When Cu₂MnAl Heusler alloy is calculated with DFT-r2SCAN, the reflectance (450 nm) is 29 %, the reflectance (550 nm) is 47 %, the reflectance (633 nm) is 70 % and the reflectance (650 nm) is 72 %. We ran r²SCAN+rVV10 on AuCr2Te4 (Fd-3m) and found that its field gradient Vzz (Au) is 0.00 ×10²¹ V/m², its field gradient Vzz (Cr) is -0.53 ×10²¹ V/m², its field gradient's asymmetry (Cr) is 0.00, its quadrupole coupling size (Cr) is 1.92 MHz, its highest NQR line (Cr) is 0.958 MHz and its field gradient Vzz (Te) is 13.1 ×10²¹ V/m². We ran r²SCAN+U on AcCr4Am3O12 (Pm) and found that its nearest neighbours (Cr–O) is 1.96 Å, its nearest neighbours (Am–O) is 2.37 Å and its nearest neighbours (Ac–O) is 2.48 Å. When Ni₅Zn₄ (#139) is calculated with DFT-r2SCAN, the colour CIELAB (L*) is 82, the colour CIELAB (a*) is 2, the colour CIELAB (b*) is 8 and the colour CIELAB (C*) is 8. When Au₅SiSb (#123) is calculated with DFT-r2SCAN, the mean Bader charge (Au) is -0.30 e, the mean Bader charge (Si) is 0.94 e and the mean Bader charge (Sb) is 0.58 e. We ran DFT-r2SCAN on TaNi₂Ru (#123) and found that its unscreened plasma energy of free electrons is 4.03 eV, its least unscreened plasma energy over polarisations is 3.61 eV, its lowest plasmon is 15.85 eV, its sunlight absorbed by an opaque piece is 37 %, its daylight through a 10 nm film is 9 % and its width of hyperbolic range is 0.00 eV. When Cs₂OsO₂Cl₄ (#139) is calculated with r²SCAN+rVV10, the distance to the next valence band is 1.30 eV. When MnF₅ (#62) is calculated with r²SCAN+U+rVV10, the density is 3.21 g/cm³. We ran DFT-r2SCAN on Nb₃Se₅ (#1) and found that its states at the Fermi level per eV per atom of its element (Nb 4d) is 0.14 and its states at the Fermi level per eV per atom of its element (Se 4p) is 0.024. We ran DFT-r2SCAN on Sr₂RuCuN (#123) and found that its quadrupole coupling size (Ru) is 244 MHz, its highest NQR line (Ru) is 73.3 MHz, its field gradient Vzz (Cu) is 0.99 ×10²¹ V/m², its field gradient's asymmetry (Cu) is 0.00, its quadrupole coupling size (Cu) is 5.26 MHz and its highest NQR line (Cu) is 2.63 MHz. When costibite CoSbS (#31) is calculated with DFT-r2SCAN, the shear modulus is 85.7 GPa, the Young's modulus is 207 GPa, the Poisson ratio is 0.21, the density is 6.92 g/cm³, the hydrostatic bulk modulus is 119 GPa and the universal anisotropy index is 0.25. In experiments on it, the density is 6.87 g/cm³ (marcasite type, 298 K, ordered, mineral costibite, X-ray density). When GdCBr (#12) is calculated with r²SCAN+rVV10, the plasma frequency is 2.35 eV, the rms Fermi velocity is 4.06 ×10⁵ m/s, the resistivity times mean free path is 38.3 ×10⁻¹⁶ Ω m², the lowest plasma frequency is 0.33 eV, the highest plasma frequency is 2.88 eV and the resistivity times mean free path along best axis is 24.6 ×10⁻¹⁶ Ω m². When CsTlTeF₆ (#143) is calculated with r²SCAN shifted to the HSE06 gap, the refractive index at 589 nm (across c) is 1.75 and the refractive index at 589 nm (along c) is 1.68. When Ca₃Au₃Zn₈ (#71) is calculated with DFT-r2SCAN, the unscreened plasma energy of free electrons is 4.79 eV, the least unscreened plasma energy over polarisations is 4.48 eV, the lowest plasmon is 10.88 eV, the plasmonic quality −ε1/ε2 at 633 nm is 0.84, the sunlight absorbed by an opaque piece is 28 % and the daylight through a 10 nm film is 28 %. We ran DFT-r2SCAN on ZrPd₉Bi₂ (#123) and found that its colour CIELAB (L*) is 82, its colour CIELAB (a*) is -1, its colour CIELAB (b*) is 3 and its colour CIELAB (C*) is 3. We ran DFT-r2SCAN on Sc₂Te (#62) and found that its shear modulus is 42.4 GPa, its Young's modulus is 106 GPa, its Poisson ratio is 0.26, its density is 5.08 g/cm³, its hydrostatic bulk modulus is 72.4 GPa and its universal anisotropy index is 0.43. When Pd₂Au₅Zn₅ (#12) is calculated with DFT-r2SCAN, the formation energy is -0.28 eV per atom. When C₁₀H₂F₄ (#14) is calculated with r²SCAN+rVV10, the shear modulus is 4.9 GPa, the Young's modulus is 13.1 GPa, the Poisson ratio is 0.34, the density is 1.76 g/cm³, the hydrostatic bulk modulus is 12.4 GPa and the universal anisotropy index is 5.4. We ran DFT-r2SCAN on TaMnB (#51) and found that its magnetisation is 0.10 T and its spin polarisation at Fermi level is -51 %. We ran DFT-r2SCAN on Ba₂IrAuC (#123) and found that its unscreened plasma energy of free electrons is 4.13 eV, its least unscreened plasma energy over polarisations is 2.73 eV, its lowest plasmon is 2.82 eV, its width of clear window above plasmon is 0.00 eV, its plasmonic quality −ε1/ε2 at 633 nm is 0.03 and its sunlight absorbed by an opaque piece is 56 %. When RbBeTiTe₃ (#11) is calculated with r²SCAN+rVV10, the magnetisation is 0.064 T and the spin polarisation at Fermi level is 100 %. When Zr₁₀IrSb₅ (#97) is calculated with DFT-r2SCAN, the elastic constant (C11) is 228 GPa, the elastic constant (C12) is 101 GPa, the elastic constant (C13) is 70.0 GPa, the elastic constant (C33) is 193 GPa, the elastic constant (C44) is 39.4 GPa and the elastic constant (C66) is 82.4 GPa. We ran r²SCAN+rVV10 on AuNb2Te4 (C2/m) and found that its states at the Fermi level per eV per atom of its element (Au 5d) is 0.23, its states at the Fermi level per eV per atom of its element (Nb 4d) is 0.96, its states at the Fermi level per eV per atom of its element (Te 5s) is 0.021 and its states at the Fermi level per eV per atom of its element (Te 5p) is 0.41. We ran r²SCAN+rVV10 on C₁₈H₁₈Br₂N₂O₂ (#2) and found that its field gradient Vzz (O) is -15.1 ×10²¹ V/m², its field gradient's asymmetry (O) is 0.29, its quadrupole coupling size (O) is 9.37 MHz, its highest NQR line (O) is 2.77 MHz, its field gradient Vzz (N) is -7.17 ×10²¹ V/m² and its field gradient's asymmetry (N) is 0.36.